Calculated properties

Ba$_4$RhCu$_2$Zn (#187) | r2SCAN+rVV10 (remark: metallic, and in good metals electrons carry most of the heat) | bulk over shear modulus 3.56 | longitudinal sound speed 2.32 km/s | transverse sound speed 1.05 km/s | mean sound speed 1.18 km/s | Debye temperature 107 K | minimum lattice thermal conductivity 0.23 W/(m K)
CuInO(PO4) (Pnma) | DFT-r2SCAN | bulk over shear modulus 2.63 | longitudinal sound speed 6.54 km/s | transverse sound speed 3.29 km/s | mean sound speed 3.69 km/s | Debye temperature 481 K | minimum lattice thermal conductivity 1.4 W/(m K)
Zr$_5$Zn (#12) | DFT-r2SCAN (remark: metallic, and in good metals electrons carry most of the heat) | bulk over shear modulus 2.70 | longitudinal sound speed 4.57 km/s | transverse sound speed 2.27 km/s | mean sound speed 2.55 km/s | Debye temperature 274 K | minimum lattice thermal conductivity 0.66 W/(m K)
C14 NdOs$_2$ | DFT-r2SCAN (remark: metallic, and in good metals electrons carry most of the heat) | bulk over shear modulus 5.18 | longitudinal sound speed 4.08 km/s | transverse sound speed 1.60 km/s | mean sound speed 1.81 km/s | Debye temperature 203 K | minimum lattice thermal conductivity 0.57 W/(m K)